Simulation summary

MS2 gives TaNbCrN3 in Imm2 a total magnetic moment per atom of 0.43 μB per atom.

RPBE predicts that WMoBi2Cl2 in P-6m2 has a total magnetic moment per atom of 0.21 μB per atom.

PBE+U gives CdNiO2 in R-3m a total magnetic moment per atom of 0.00 μB per atom.

PBE gives Fe3Si in Fm-3m a total magnetic moment per atom of 1.25 μB per atom. When it is measured, the saturation moment per atom is 1.27 μB (D0_3, 6.5 K, bulk, prepared at 800 C).

LDA gives Sc2CoRuO6 in C2/m a total magnetic moment per atom of 0.30 μB per atom.

r²SCAN gives B2 TmCd a total magnetic moment per atom of 0.77 μB per atom.

PBE predicts that MnOTe in Imm2 ((001) biaxial strain, ε = +2%) has a total magnetic moment per atom of 0.00 μB per atom.

BLYP predicts that an atomically thin sheet of MgCuClBr3 has a total magnetic moment per atom of 0.14 μB per atom.

PBE gives GdPt2AgZn2 in Imm2 ((001) biaxial strain, ε = -2.4%) a total magnetic moment per atom of 1.19 μB per atom.

PBEsol predicts that PdPtNi6 in P4/mmm ([001], [110] shear strain component = +1.12%) has a total magnetic moment per atom of 0.61 μB per atom.

PBE gives La2ScTiO6 in P4/mmm a total magnetic moment per atom of 0.05 μB per atom.

PBEsol gives MnZn3 in Pm-3m (remark: not the ground state) a total magnetic moment per atom of 0.60 μB per atom.

HSE06 gives Cs4CrPtF12 in R-3m a total magnetic moment per atom of 0.11 μB per atom.

r²SCAN+rVV10 predicts that FeVS2Se2 in P-6m2 has a total magnetic moment per atom of 0.44 μB per atom.

WC predicts that Fe6PtNi in P4/mmm has a total magnetic moment per atom of 2.15 μB per atom.

r²SCAN predicts that Rb2CuNi3F12 in R-3m has a total magnetic moment per atom of 0.17 μB per atom.